Simulation summary

[HSE06] m-HfO₂, Mg_Hf–Cuᵢ, charge +2, spin 1/2, about C1 symmetry, nucleus: Hf with 7 O at 2.03 to 2.26 Å, 2.12 Å from the atom with the most spin (remark: hardly checked against measurements for such a metal; the isotropic part lacks core polarization): principal ¹⁷⁷Hf hyperfine value (smallest in size) = -19.6 MHz, principal ¹⁷⁷Hf hyperfine value (middle in size) = -20.6 MHz, principal ¹⁷⁷Hf hyperfine value (largest in size) = -22.1 MHz
[r2SCAN+rVV10] amorphous SiO₂ with 4.1 OH/nm², band of the Si-O stretch of OH bonded to Si (mixed with the motion of the slab's own bonds; bend of OH bonded to Si; the higher in wavenumber of 2 such; one mode per cell) at the reacting site after the step O-H* + O-Si(nPr)Cl2* → (O)2Si(nPr)Cl* + HCl (earlier: Si(nPr)Cl3 binds at O-H and loses Cl as HCl), 1.5 nm² supercell (remark: not checked against measurements; one small patch, and a learned potential made the glass; the product may have lower forms): infrared intensity (per cell, field normal to the surface) = 0.1 km/mol
[r2SCAN on HSE06 geometries] monoclinic ZrO₂, Sr_Zr center, charge -1, spin 1/2, about C1 symmetry, nucleus: Zr with 7 O at 1.98 to 2.34 Å, 2.11 Å from the atom with the most spin (remark: this charge is never the stable one; the isotropic part is numerically unsure by about 3 MHz; the isotropic part lacks core polarization; in a test radical the isotropic part was over 25% off the all-electron value): isotropic ⁹¹Zr hyperfine coupling a = 11.4 MHz
[r2SCAN+rVV10] β-Si₃N₄(0001) terminated with 6.0 NH₂ and 6.0 NH groups per nm², reaction N-H* + TiCp(NMe2)3 → N-Ti(C5H5)(NMe2)2* + HNMe2 (first ligand exchange), 1.50 nm² surface cell: length of the new Ti-N bond in the product = 1.99 Å
[r²SCAN] Co substituting for Al at the Σ5 (310)[001] symmetric tilt grain boundary in CsCl-type IrAl, one solute atom per 0.85 nm² (remark: not checked against measurements): Rice-Wang change in the work of separation per solute atom (negative if embrittling) (solute at its most stable site on either fracture surface) = 0.57 eV, change in the work of separation per area (solute at its most stable site on either fracture surface) = 0.11 J/m², free-surface segregation energy from a substitutional site in bulk IrAl (negative if bound) (solute at its most stable site on either fracture surface) = 0.49 eV
[optB88-vdW//rev-vdW-DF2] the reaction Ru(chd)(CO)3* → Ru(chd)(CO)2* + CO* on Ru(10-15) precovered with 1.2 chd per nm², 1.69 nm² cell, chd: 1,3-cyclohexadiene (remark: the same calculation in rev-vdW-DF2 missed its lab check on clean surfaces' barriers; an adsorbed state may be short-lived): activation barrier from the adsorbed reactant = 0.26 eV
[r²SCAN] WC (space group P-6m2), Fe solute, chemical-potential range limited by precipitation of the pure elements or by vacancies forming spontaneously, without other compounds as competing phases (remark: this method missed its lab check): equilibrium activation energy of diffusion by W vacancies, from its most stable site (W-rich) = 9.79 eV, equilibrium activation energy of diffusion by W vacancies, from its most stable site (C-rich) = 9.32 eV
[PBEsol] Ni (space group Fm-3m), freestanding 0.52-nm-thick (100)-oriented thin film, thickness of 3 atomic planes (remark: not checked against measurements): excess energy over the bulk crystal (0 K) = 0.656 eV/atom, excess energy per nominal surface area (0 K) = 2.63 J/m²
[PBEsol (partly with r2SCAN force constants) + T-matrix and Boltzmann transport] tetragonal rutile SnO₂, Fe_Sn center, charge state -1, 5 unpaired electrons, free-carrier scattering neglected, defect concentration 1 × 10²⁰ cm⁻³ (remark: the same calculation in r2SCAN missed its lab check on dopants that give free carriers; leaves out scattering by the defect's spin or reorientation): mean phonon-defect scattering rate from the mass change alone (1.5 THz) = 0.25 ns⁻¹, mean phonon-defect scattering rate from the mass change alone (2 THz) = 0.89 ns⁻¹, mean phonon-defect scattering rate from the mass change alone (3 THz) = 6.9 ns⁻¹, mean phonon-defect scattering rate from the mass change alone (4 THz) = 27 ns⁻¹, mean phonon-defect scattering rate from the mass change alone (6 THz) = 30 ns⁻¹, mean phonon-defect scattering rate from the mass change alone (8 THz) = 55 ns⁻¹
[r2SCAN + Kubo-Greenwood on PBEsol geometries] W (space group Im-3m), randomly distributed Zn_W substitutional defects, concentration of 6.0 per 100 host sites, no thermal vibrations, isotropic average (remark: spin-orbit coupling, which is left out, would probably raise it): residual resistivity = 49.5 μΩ cm, residual resistivity per defect concentration = 8.2 μΩ cm per % of sites
[r2SCAN+rVV10] sphalerite-type Zn₀.₆₇Mg₀.₃₃O with 8.33% Li occupancy of the cation sites and a compensating vacancy fraction of 4.17% on the O sites, zero pressure, one Zn₂₈Mg₁₆Li₄O₄₆ SQS (remark: not checked against measurements): lattice constant a = 4.549 Å
[RPBE on rescaled PBEsol geometries] Co (space group P6₃/mmc), freestanding 0.79-nm-thick (0001)-oriented thin film, thickness: 4 atomic layers, adsorbate: O (ordered, top side only), coverage: 9.6 atoms/nm²: density of states at the Fermi level (per atom of the conductor) = 0.855 states/(eV atom)
[HISS] zinc-blende SiGe (space group F-43m), Ga_Si–Va_Ge, ordered-alloy cell, N↑ − N↓ equivalent to 1 μB with defect charge 0 and 2 μB with defect charge -1 (remark: the same atoms are lower as another defect; the spin is unsure; such values missed their lab check): vertical emission energy if radiative (electron capture at charge 0) = 0.56 eV, vertical photoionization energy (electron release from charge -1) = 0.92 eV, vertical emission energy if radiative (hole capture at charge -1) = 0.43 eV, vertical photoionization energy (hole release from charge 0) = 0.79 eV
[HSE06] AlN, B_Al–B_Al, charge -1, spin 1/2, about C1 symmetry, nucleus: Al with 4 N at 1.88 to 1.93 Å, 2.47 Å from the atom with the most spin (remark: this charge is never the stable one): quadrupole coupling eQVzz/h of ²⁷Al = -2.10 MHz, field-gradient asymmetry η = 0.37, net spin on the atom (in its Voronoi cell) = 0.069 electrons, net s spin on the atom (in its PAW sphere) = -0.001 electrons, net p spin on the atom (in its PAW sphere) = 0.010 electrons, net d spin on the atom (in its PAW sphere) = 0.014 electrons
[RPBE on rescaled r2SCAN geometries] Mo₂N (space group I4₁/amd), free-standing [110] NW (diameter 0.48 nm), wire stoichiometry Mo₆N₃, 9 atoms in the 1D unit cell (remark: this method missed its lab check on elements' work functions; partly reconstructed from the ideal cut): work function = 3.69 eV
[r2SCAN molecular dynamics] O/Al(110) at a coverage of 1.1 atoms/nm², recoil ejection of O from the surface, outermost surface O, 3-fold coordinated to Al, one run after a 9.075 eV kick straight out along the normal, lateral cell area 0.90 nm², 0 K: greatest force pulling the O back = 4.34 eV/Å, rise of the O at the greatest force = 1.16 Å, angle of its flight from the normal (as the O comes clear) = 42 degrees, kinetic energy of its lateral motion (as the O comes clear) = 0.36 eV, kinetic energy of the slab (as the O comes clear) = 0.47 eV, largest displacement in the slab (as the O comes clear) = 0.80 Å